monoclinic hafnium oxide, Nb_Hf-La_Hf pair, charge -1, spin 1/2, about C1 symmetry, nucleus: Nb with 7 O at 1.97 to 2.27 Å, part of the defect and with the most spin
functional: DD-PBE0 on HSE06 geometries
remark: not checked against measurements
eQV_zz/h of the ⁹³Nb nucleus: -115 MHz